a freestanding (001)-oriented HfO₂ thin film 6 cation layers thick, cut from the ferroelectric orthorhombic Pca2_1 phase (polar axis c, 1×2 cell, with 2 × (OH⁻ added on the positive face and H⁺ added on the negative face), doped with 2 N for O and 1 O vacancy per 52 Å² cell, dopants in the outermost cation layer at the polarization's negative face) was studied in r2SCAN+rVV10 (remark: not checked against measurements; sensitive to the arrangement of H; the k-mesh can miss a band edge), where its ionization potential (IP) on the positive-polarization side equals 6.50 eV, its IE of the P⁻ face equals 6.61 eV, its electron affinity χ of the positively poled surface equals 2.61 eV, its electron affinity E_vac − EC on the side with negative bound polarization charge equals 2.72 eV and its theoretical bandgap (counting any surface states) equals 3.89 eV.

Within r2SCAN+rVV10, a free-standing (110)-oriented anatase TiO₂ film (I41/amd, 12 cation layers thick) (with 1 HF taken up on each face per 25 Å² cell) (remark: not checked against measurements; sensitive to the arrangement of H; the k-mesh can miss a band edge) is found to have an ionization energy averaged over both surfaces of 9.09 eV, an electron affinity averaged over both surfaces of 6.38 eV and a theoretical bandgap (counting any surface states) of 2.73 eV.

Within one-shot HSE06 on r2SCAN+rVV10 orbitals and geometries, a freestanding (001)-oriented ZrO₂ thin film 6 cation layers thick, cut from the ferroelectric orthorhombic Pca2_1 phase (polar axis c, 1×2 cell, with 2 × (OH⁻ added on the positive face and H⁺ added on the negative face), doped with 1 N for O and 1 F for O per 53 Å² cell, dopants in the outermost cation layer at the polarization's positive face) (remark: not checked against measurements; includes a lasting rearrangement of the host; sensitive to the arrangement of H; the k-mesh can miss a band edge) is found to have an ionization potential (IP) on the positive-polarization side of 7.07 eV, an IE of the P⁻ face of 6.66 eV, an electron affinity χ of the positively poled surface of 1.83 eV, an electron affinity E_vac − EC on the side with negative bound polarization charge of 1.42 eV and a theoretical bandgap (counting any surface states) of 5.24 eV.

Within one-shot HSE06 on r2SCAN+rVV10 orbitals and geometries, an isolated (112̄0)-oriented La₂O₃ film with 8 cation layers, taken from the hexagonal P-3m1 structure (indexed on a 3.9 × 3.9 × 6.1 Å cell, with 2 H2O taken up on each face per 41 Å² cell) (remark: this method missed its lab check; sensitive to the arrangement of H; the k-mesh can miss a band edge) is found to have an ionisation potential from the bulk valence band maximum averaged over the two faces of 5.61 eV.

Within r2SCAN+rVV10, a freestanding (111)-oriented Hf₀.₅Zr₀.₅O₂ thin film 5 cation layers thick, cut from the ferroelectric orthorhombic Pca2_1 phase (polar axis c, Hf and Zr in alternate planes, with 4 HF taken up on each face per 45 Å² cell) (remark: not checked against measurements; some molecules are loosely bound and turn easily; sensitive to the arrangement of H; the k-mesh can miss a band edge) is found to have an ionization potential (IP) on the positive-polarization side of 5.86 eV and an electron affinity χ of the positively poled surface of 2.23 eV.